compound	theory	remark	activation energy including any defect formation (along [1-10]) [eV]	activation energy including any defect formation (along [11-4]) [eV]
intergranular diffusion of Mn along the Σ9 (221)[1-10] symmetric tilt boundary in fcc Cu	r²SCAN	this method missed its lab check	0.92	1.19